r²SCAN with HSE06 band edges run on Sr2Ge3O8 (C2/m), missing O atom, Wyckoff position 8j (0.09, 0.22, 0.88) (remark: further charges may be stable) finished: E_ZPL (hole capture, initial charge 0) = 2.42 eV, Franck–Condon shift for hole capture at charge 0 = 1.35 eV, mean phonon energy E_ph for capture of a hole by the 0 charge state = 45 meV, lower bound on the Huang–Rhys factor S for hole capture in charge state 0 = 29.9, ΔE_b (classical, nonradiative hole capture, q = 0) = 0.21 eV, peak photon energy emitted if hole capture by the 0 charge state is radiative = 1.07 eV
r²SCAN with HSE06 band edges run on rubidium molybdenyl iodate (Pna2_1), Sr-on-Rb substitution (remark: further charges may be stable) finished: E_ZPL (hole capture, initial charge 0) = 2.79 eV, Franck–Condon shift for hole capture at charge 0 = 0.85 eV, mean phonon energy E_ph for capture of a hole by the 0 charge state = 77 meV, lower bound on the Huang–Rhys factor S for hole capture in charge state 0 = 11.0, ΔE_b (classical, nonradiative hole capture, q = 0) = 1.10 eV, peak photon energy emitted if hole capture by the 0 charge state is radiative = 1.94 eV